Calculations on a (100)-oriented Au8Zn2Sn surface (C2/m) (film thickness 21.2 Å) with r2SCAN meta-GGA yield a N(E) within ~0.2 eV of E_F of 0.266 states/eV per atom.

Calculations on ZrInSb2 (Amm2) with AM05 yield a N(E) within ~0.2 eV of E_F of 0.323 states/eV per atom and a ⟨v_F⟩ of 6.877 10⁵ m/s.

With r2SCAN meta-GGA, we obtain for a (001)-oriented Ag6Al surface (I4/mmm) (film thickness 13.5 Å) a N(E) within ~0.2 eV of E_F of 0.213 states/eV per atom.

Calculations on a (10-10)-oriented V3W3Ge2 surface (R32) (film thickness 7.9 Å) with HSE06 hybrid DFT yield a N(E) within ~0.2 eV of E_F of 0.414 states/eV per atom.

With HSE12s, we obtain for the (100) surface of HfPdCuSi2 (I-4m2) (3.8 Å film) a N(E) within ~0.2 eV of E_F of 0.325 states/eV per atom.

With HSE12, we obtain for Ni3Ga2Al (P4/mmm) a N(E) within ~0.2 eV of E_F of 0.270 states/eV per atom.

With optPBE-vdW, we obtain for CoNi3 (P4/mmm) a N(E) within ~0.2 eV of E_F of 1.165 states/eV per atom, a ⟨v_F⟩ of 2.882 10⁵ m/s, a spin polarization near the Fermi level of -71.76 % and a largest atomic spin magnetic moment of 1.667 Bohr magnetons. In the lab, CoNi3 (Fm-3m) shows an ordered moment of 1.9 μB (for Co, neutron diffraction).

With HSE06 hybrid DFT, we obtain for a (100) film of Zr2Ni2Sb (about 10 Å thick (on the ordered crystal's own axes), with Co for the outermost Ni) a N(E) within ~0.2 eV of E_F of 0.532 states/eV per atom.